Relaxed structures from a DFT study of these cases:
- a 2-atom In cluster on bare wurtzite ZnO(10-10)
- a single In adatom on bare wurtzite ZnO(10-10)
- a 3-atom In cluster on bare wurtzite ZnO(10-10)
- a 4-atom In cluster on bare wurtzite ZnO(10-10)

They can include metastable forms and reference structures, such as a clean host or a free molecule. Learned potentials proposed many of the starting structures, and made any amorphous part.

A slab (In4O64Zn64), relaxed in rev-vdW-DF2 with the first 64 atoms held:
132
Lattice="12.9027 0 0 0 10.3924 0 0 0 27.8" pbc="T T F"
O 1.607 1.972 2
O 4.833 1.972 2
O 8.059 1.972 2
O 11.284 1.972 2
O 1.607 7.168 2
O 4.833 7.168 2
O 8.059 7.168 2
O 11.284 7.168 2
Zn 1.607 0.163 2.344
Zn 4.833 0.163 2.344
Zn 8.059 0.163 2.344
Zn 11.284 0.163 2.344
Zn 1.607 5.359 2.344
Zn 4.833 5.359 2.344
Zn 8.059 5.359 2.344
Zn 11.284 5.359 2.344
Zn 3.22 2.578 2.815
Zn 6.446 2.578 2.815
Zn 9.671 2.578 2.815
Zn 12.897 2.578 2.815
Zn 3.22 7.774 2.815
Zn 6.446 7.774 2.815
Zn 9.671 7.774 2.815
Zn 12.897 7.774 2.815
O 3.22 4.541 2.964
O 6.446 4.541 2.964
O 9.671 4.541 2.964
O 12.897 4.541 2.964
O 3.22 9.737 2.964
O 6.446 9.737 2.964
O 9.671 9.737 2.964
O 12.897 9.737 2.964
O 3.22 1.941 4.765
O 6.446 1.941 4.765
O 9.671 1.941 4.765
O 12.897 1.941 4.765
O 3.22 7.137 4.765
O 6.446 7.137 4.765
O 9.671 7.137 4.765
O 12.897 7.137 4.765
Zn 3.22 5.179 4.878
Zn 6.446 5.179 4.878
Zn 9.671 5.179 4.878
Zn 12.897 5.179 4.878
Zn 3.22 10.376 4.878
Zn 6.446 10.376 4.878
Zn 9.671 10.376 4.878
Zn 12.897 10.376 4.878
Zn 1.607 2.556 5.675
Zn 4.833 2.556 5.675
Zn 8.059 2.556 5.675
Zn 11.284 2.556 5.675
Zn 1.607 7.752 5.675
Zn 4.833 7.752 5.675
Zn 8.059 7.752 5.675
Zn 11.284 7.752 5.675
O 1.607 4.53 5.758
O 4.833 4.53 5.758
O 8.059 4.53 5.758
O 11.284 4.53 5.758
O 1.607 9.726 5.758
O 4.833 9.726 5.758
O 8.059 9.726 5.758
O 11.284 9.726 5.758
O 1.592 1.937 7.586
O 8.074 1.937 7.587
O 11.284 1.946 7.611
O 4.833 1.953 7.605
O 1.599 7.139 7.586
O 4.833 7.116 7.568
O 8.067 7.138 7.587
O 11.284 7.149 7.601
Zn 1.569 10.354 7.648
Zn 4.833 10.371 7.632
Zn 8.097 10.354 7.648
Zn 1.595 5.148 7.662
Zn 4.833 5.127 7.663
Zn 8.07 5.148 7.663
Zn 11.284 5.149 7.667
Zn 11.284 10.358 7.688
Zn 3.189 2.576 8.535
Zn 6.477 2.576 8.536
Zn 3.235 7.72 8.511
Zn 6.431 7.721 8.511
Zn 0 7.765 8.527
Zn 9.666 7.765 8.527
O 3.207 9.708 8.55
O 6.458 9.709 8.55
Zn 0.006 2.576 8.572
Zn 9.66 2.576 8.573
O 3.212 4.547 8.601
O 6.453 4.546 8.602
O 9.676 4.556 8.623
O 12.892 4.556 8.623
O 9.667 9.746 8.681
O 12.901 9.747 8.681
O 3.23 7.128 10.43
O 6.436 7.129 10.43
Zn 3.23 10.351 10.392
Zn 6.434 10.351 10.393
O 3.187 1.925 10.45
O 6.479 1.925 10.451
O 0.023 1.965 10.497
O 9.643 1.965 10.497
O 0.016 7.159 10.478
O 9.65 7.159 10.478
Zn 9.688 0.01 10.621
Zn 12.88 0.01 10.621
Zn 0.011 5.144 10.588
Zn 3.188 5.119 10.566
Zn 6.478 5.119 10.566
Zn 9.655 5.144 10.588
Zn 4.833 2.749 11.032
Zn 11.285 2.772 11.123
Zn 11.284 7.932 11.132
Zn 1.646 7.9 11.162
Zn 8.02 7.9 11.162
O 4.832 9.714 11.319
O 4.833 4.57 11.42
Zn 4.833 7.649 11.405
O 1.603 4.558 11.457
O 8.062 4.558 11.457
O 11.284 4.606 11.46
O 11.284 9.76 11.518
Zn 1.591 2.675 11.562
Zn 8.076 2.675 11.562
O 1.67 9.771 11.553
O 7.995 9.771 11.553
In 2.387 0.741 13.271
In 7.28 0.743 13.271
In 4.834 9.207 13.539
In 4.827 0.63 15.83
